{"compound": "clean (111) surface of copper", "system": "RuO4 adsorbed on a full inhibitor layer of isopropanol (bound by iPrOH → C3H7O* + ½ H2; 3.4 per nm²), surface cell area 1.48 nm²", "method": "transition-state theory on optB88-vdW//r2SCAN+rVV10", "remark": "not checked against measurements; the inhibitors move aside, over an unknown barrier; with estimated vibrations", "Arrhenius activation energy of molecular desorption (250 °C) [eV]": 2.77, "log10 of the rate constant of molecular desorption in s⁻¹ (150 °C)": -16.0, "log10 of the rate constant of molecular desorption in s⁻¹ (250 °C)": -9.7, "log10 of the rate constant of molecular desorption in s⁻¹ (350 °C)": -5.4}
{"compound": "clean (0001) surface of ruthenium", "system": "tris(acetylacetonato)iridium adsorbed, surface cell area 1.57 nm²", "method": "optB88-vdW//r2SCAN+rVV10", "remark": "not checked against measurements; crowded by its periodic images; the adsorbed molecule has a nearly broken bond", "molecular adsorption energy (negative if bound) [eV]": -3.34}
{"compound": "monoclinic HfO2(-111) hydroxylated to 2.3 OH/nm² at terminal sites and 2.3 OH/nm² at bridging sites", "system": "reaction O-[C3H9Si]* + MoO2Cl2 → O-MoOCl2(O[C3H9Si])* at a full inhibitor layer of (dimethylamino)trimethylsilane (bound by SiMe3(NMe2) + H* → SiC3H9* + C2H7N; 3.1 per nm²), less one molecule per cell,, surface cell area 1.31 nm²", "method": "optB88-vdW//r2SCAN+rVV10", "remark": "not checked against measurements; the reference layer relaxed to a lower form", "reaction energy (from the separated reactants to the adsorbed products) [eV]": -1.89}
{"compound": "Ge(100)-(2×1) with H-Ge-Ge-H surface dimers (one H per dimer atom)", "system": "reaction Ge-H* + B2H6 → Ge-B2H5* + H2, surface cell area 1.28 nm²", "method": "ωB97M-V//r2SCAN+rVV10 with a CCSD(T) cluster correction", "remark": "r2SCAN+rVV10 missed its lab check on barriers; a higher saddle may lie on the way; other bonds change too; the saddle may be that of another motion", "transition-state energy (relative to the separated reactants) [eV]": 1.24}
{"compound": "bare TiN(100) slab", "system": "reaction [C4H11O3Si]* + Mo(CO)6 → [C4H11O3Si]Mo(CO)5* + CO at a full inhibitor layer of butyltrihydroxysilane (bound by Si(nBu)(OH)3 → SiC4H11O3* + ½ H2; 5.6 per nm²), A = 1.78 nm², P = 10 Pa", "method": "transition-state theory on rev-vdW-DF2//r2SCAN+rVV10", "remark": "not checked against measurements; from a constrained structure, not a true saddle; with estimated vibrations", "Arrhenius activation energy of the reaction from the adsorbed state (250 °C) [eV]": 6.71, "log10 of the rate constant of the reaction from the adsorbed state in s⁻¹ (250 °C)": -54.0, "log10 of the reaction probability per collision (250 °C)": -69.0}
{"compound": "pristine cubic TaN(100), distorted", "system": "reaction [C6H5N]H* + Hf(NMe2)4 → [C6H5N]Hf(NMe2)3* + HNMe2 (Hf(NMe2)4 = tetrakis(dimethylamido)hafnium) at a full inhibitor layer of aniline (bound by aniline → C6H6N* + ½ H2; 3.9 per nm²), surface cell area 1.54 nm²", "method": "r2SCAN+rVV10", "remark": "not checked against measurements; from a constrained structure, not a true saddle; its electronic state is in doubt; the ideal slab's distortion is peculiar to this cell", "transition-state energy (relative to the separated reactants) [eV]": 3.61, "activation barrier (from the adsorbed state) [eV]": 4.44}
{"compound": "clean (110) surface of tungsten", "system": "HfCl4 adsorbed on a full inhibitor layer of octylphosphonic acid (bound by OctPO3H2 → PC8H18O3* + ½ H2; 5.4 per nm²), less one molecule per cell,, surface cell area 1.48 nm²", "method": "transition-state theory on optB88-vdW//r2SCAN+rVV10", "remark": "not checked against measurements; the reference layer relaxed to a lower form; with estimated vibrations", "log10 of the rate constant of molecular desorption in s⁻¹ (150 °C)": 11.8, "log10 of the rate constant of molecular desorption in s⁻¹ (250 °C)": 12.7}
{"compound": "amorphous SiO2 with 4.1 OH/nm²", "system": "reaction O-H* + AlHMe2 → O-AlHMe* + CH4 (AlHMe2 = hydridodimethylaluminium) at a full inhibitor layer of (dimethylamino)trimethylsilane (bound by SiMe3(NMe2) + H* → SiC3H9* + C2H7N; 2.8 per nm²), less one molecule per cell,, A = 1.45 nm², P = 10 Pa", "method": "transition-state theory on r2SCAN+rVV10", "remark": "not checked against measurements; one patch of a glass that a learned potential made; the slab has a lower form; with estimated vibrations", "log10 of the rate constant of desorption of the gaseous product in s⁻¹ (250 °C)": 12.1, "log10 of the reaction probability per collision (250 °C)": -2.7}
{"compound": "amorphous Al2O3 with 7.2 OH/nm²", "system": "reaction [C6H6N]* + WOCl4 → Cl* + [C6H6N]WOCl3 at a full inhibitor layer of aniline (bound by aniline + OH* → C6H6N* + H2O; 4.5 per nm²), less one molecule per cell,, A = 1.11 nm², P = 10 Pa", "method": "transition-state theory on HSE06-D3(BJ)//r2SCAN+rVV10", "remark": "not checked against measurements; from a constrained structure, not a true saddle; its electronic state is in doubt; one patch of a glass that a learned potential made; the slab has a lower form; with estimated vibrations", "Arrhenius activation energy of the reaction from the adsorbed state (400 °C) [eV]": 0.89, "log10 of the rate constant of the reaction from the adsorbed state in s⁻¹ (400 °C)": 6.6}
{"compound": "amorphous MoO3, OH coverage 4.1 nm⁻² (native MoOx model)", "system": "reaction Mo(MeCp)(CO)2(NO) → Mo(MeCp)(CO)(NO)* + CO (Mo(MeCp)(CO)2(NO) = dicarbonyl(methylcyclopentadienyl)(nitrosyl)molybdenum), surface cell area 1.46 nm²", "method": "optB88-vdW//r2SCAN+rVV10", "remark": "r2SCAN+rVV10 missed its lab check on barriers; from a constrained structure, not a true saddle; one patch of a glass that a learned potential made", "activation barrier (from the adsorbed state) [eV]": 0.50, "transition-state energy (relative to the separated reactants) [eV]": -0.78}
{"compound": "hydroxylated hexagonal La2O3(0001), with 10.0 OH per nm²", "system": "bis(ethylcyclopentadienyl)ruthenium adsorbed on a full inhibitor layer of aniline (bound by aniline + OH* → C6H6N* + H2O; 3.3 per nm²), 1.20 nm² cell", "method": "ωB97M-V//r2SCAN+rVV10", "remark": "not checked against measurements; the slab has a lower form; the surface has many forms, and lower ones may exist", "molecular adsorption energy (negative if bound) [eV]": -0.92}
{"compound": "bare Co(0001)", "system": "dicarbonyl(cyclopentadienyl)(ethyl)ruthenium adsorbed, 0.84 nm² cell", "method": "transition-state theory on r2SCAN+rVV10", "Arrhenius activation energy of molecular desorption (250 °C) [eV]": 2.27, "log10 of the prefactor of molecular desorption in s⁻¹ (250 °C)": 19.5, "log10 of the rate constant of molecular desorption in s⁻¹ (150 °C)": -7.5, "log10 of the rate constant of molecular desorption in s⁻¹ (250 °C)": -2.3, "log10 of the rate constant of molecular desorption in s⁻¹ (350 °C)": 1.1, "log10 of the rate constant of molecular desorption in s⁻¹ (450 °C)": 3.6}
{"compound": "a-Si3N4 with 4.3 NH2/nm² and 4.3 NH/nm²", "system": "reaction N-H* + HfCl4 → N-HfCl3* + HCl at a full inhibitor layer of octylphosphonic acid (bound by OctPO3H2 + NH2* → PC8H18O3* + NH3; 4.3 per nm²), A = 1.16 nm², P = 10 Pa", "method": "transition-state theory on r2SCAN+rVV10", "remark": "not checked against measurements; from a constrained structure, not a true saddle; its edge-sharing tetrahedra may be unusually reactive; one patch of a glass that a learned potential made; the slab has a lower form; with estimated vibrations", "log10 of the prefactor of the reaction from the adsorbed state in s⁻¹ (250 °C)": 10.8, "log10 of the rate constant of the reaction from the adsorbed state in s⁻¹ (250 °C)": -23.5}
{"compound": "OH/H-terminated Si(100)-(2×1) (one of each per dimer, all OH on the same side of the dimer row)", "system": "reaction O-H* + MoCl5 → O-MoCl4* + HCl at a full inhibitor layer of (dimethylamino)trimethylsilane (bound by SiMe3(NMe2) + H* → SiC3H9* + C2H7N; 3.4 per nm²), less one molecule per cell,, surface cell area 1.18 nm²", "method": "r2SCAN+rVV10", "remark": "not checked against measurements; its electronic state is in doubt", "transition-state energy (relative to the separated reactants) [eV]": 0.27, "shift of the transition-state energy by the inhibitor (inhibited less uninhibited surface, each at its best site) [eV]": 1.16}
{"compound": "rutile SnO2(110), hydroxylated (terminal OH: 4.7 nm⁻², bridging OH: 4.7 nm⁻²)", "system": "tricarbonyl(2,3-dimethylbutadiene)ruthenium adsorbed, surface cell area 1.29 nm²", "method": "transition-state theory on optB88-vdW//r2SCAN+rVV10", "remark": "not checked against measurements; sensitive to the slab's thickness", "Arrhenius activation energy of molecular desorption (250 °C) [eV]": 0.67, "log10 of the rate constant of molecular desorption in s⁻¹ (150 °C)": 9.6, "log10 of the rate constant of molecular desorption in s⁻¹ (250 °C)": 11.2, "log10 of the rate constant of molecular desorption in s⁻¹ (350 °C)": 12.2, "log10 of the rate constant of molecular desorption in s⁻¹ (450 °C)": 12.9}
{"compound": "adsorbate-free (010) face of NiSi (Miller indices referred to the Pnma cell with b shortest)", "system": "reaction Hf(NMe2)4 → C8H23HfN4* + H* (by C-H scission; Hf(NMe2)4 = tetrakis(dimethylamido)hafnium) at a full inhibitor layer of butanethiol (bound by BuSH → C4H9S* + H*; 4.4 per nm²), surface cell area 1.13 nm²", "method": "r2SCAN+rVV10", "remark": "not checked against measurements; crowded by its periodic images; the slab has a lower form", "activation barrier (from the adsorbed state) [eV]": 2.66}